Simulation summary

## Mo_Cu substitution at the (112)[1-10] STGB in θ-CuAl2, segregant areal density 1.21 nm^-2
r2SCAN meta-GGA results
remark: not checked against measurements; may include another fault beside the boundary; a lower structure may exist
ΔE_seg, most stable site, referenced to the like site in bulk CuAl2 (negative for binding): -1.16 eV